YTiSbO6 (space group P312) | r²SCAN | principal EFG component Vzz at the Y site -1.67 ×10²¹ V/m² | ηQ(Y) 0.00 | principal EFG component Vzz at the Ti site 1.72 ×10²¹ V/m² | ηQ(Ti) 0.00 | Ti quadrupolar coupling constant CQ (absolute value) 10.3 MHz | highest zero-field quadrupole resonance frequency of the Ti nuclei 2.21 MHz
Sr6Bi2SbI3 (space group C2/m) | r2SCAN+rVV10 | principal EFG component Vzz at the Bi site 13.7 ×10²¹ V/m² | ηQ(Bi) 0.00 | Bi quadrupolar coupling constant CQ (absolute value) 140 MHz | highest zero-field quadrupole resonance frequency of the Bi nuclei 23.3 MHz | principal EFG component Vzz at the Sb site 6.02 ×10²¹ V/m² | ηQ(Sb) 0.00